DFT results

formula & space group & case & theory & remark & result \\
\hline
zinc-blende ZnSe & F-43m & Ag on Zn's site, net spin 1 μB at charge 0 and 0 μB at charge -1 & HSE06 & such barriers missed their lab check, and real ones can be far lower & Marcus hole-capture barrier, q = -1 0.08 eV \\
α-cristobalite SiO₂ (101) with silanol number αOH = 4.9 nm⁻² (single silanols) & - & N atom (in C7H14HfN3; bonded to 2 H, N and Hf) of the adsorbed product of the step O-Hf(C5H5)(NMe2)2* + N2H4 → O-Hf(C5H5)(NMe2)(NHNH2)* + HNMe2 (earlier: HfCp(NMe2)3 binds at O-H and loses NMe2 as HNMe2), adsorption density 0.61 nm⁻² & HSE06 ΔSCF on r²SCAN+rVV10 geometries & not checked against measurements; the product may have lower forms & N 1s core-level shift (CLS) from the line of N with bonds to 2 H and to N in gas-phase N₂H₄ 0.80 eV \\
BN & F-43m & C on B's site, net spin 0 μB at charge +1 and 1 μB at charge 0 & DD-r²SCAN + one-dimensional multiphonon theory with HSE06 coupling & one charge is never the lowest (negative U); from an extrapolated curve; other routes probably dominate; such values missed their lab check badly, and real capture can be far faster & direct MPE electron capture cross section at 300 K (initial charge +1) 3.6e-15 cm² \\
In-Ga-O in the amorphous phase (In:Ga at. ratio 1:5) & - & O atom (bonded to 3 Ga; 3.18 Å from the defect) at an O vacancy (charge +2; the missing O was bonded to 3 Ga; nearest metals Ga at 1.6 Å, Ga at 2.4 Å, Ga at 3.1 Å, In at 3.3 Å and Ga at 3.6 Å) & r²SCAN & such values missed their lab check; a learned potential made the glass; includes a lasting rearrangement of the glass & C_Q (e²qQ/h) of ¹⁷O 5.60 MHz; quadrupole asymmetry parameter η 0.57 \\
Ga-Zn-O in the amorphous phase (Ga:Zn at. ratio 1:1) & - & Zn atom (bonded to 4 O; 2.69 Å from the defect) at interstitial H (charge +1; as a hydroxyl; nearest metals Ga at 2.4 Å, Zn at 2.6 Å, Zn at 2.6 Å, Ga at 2.6 Å and Zn at 2.7 Å) & LAK on r²SCAN geometries & such values missed their lab check; a learned potential made the glass & ⁶⁷Zn C_Q -13.3 MHz \\
ScAl & No. 221 & vacancy-mediated ruthenium diffusion, substituting for Al, as a complex with a vacant Al site & r²SCAN & - & Bader charge on Ru at the saddle point -2.38 e; m_Ru at the TS 0 μB; defect relaxation volume in the saddle-point configuration 2.4 Å3; d_min(Ru-Sc) at the TS 2.78 Å; d_min(Ru-Al) at the TS 3.17 Å \\
amorphous In-Ga oxide (In:Ga = 1:1) & - & In atom (bonded to 6 O at 2.09 to 2.35 Å), defect-free, quenched sample 7 & r²SCAN with semicore states & such values missed their lab check, which had only other elements; a learned potential made the glass & nuclear quadrupole interaction constant C_Q(¹¹⁵In) -207 MHz \\
V_O defect in the interface region of a-Al₂O₃ on a-SiO₂ & - & 0.9 Å into the amorphous SiO2 from interface 1, total charge 0, reaction: Si-Si + H2O → Si-OH + H-Si & HSE06 & one path at one site in one model; an end point may not be fully relaxed; the path dips below its end; the products have a lower arrangement; not checked against measurements & EFS − E(site⁰) − E(H₂O, gas) 0.64 eV \\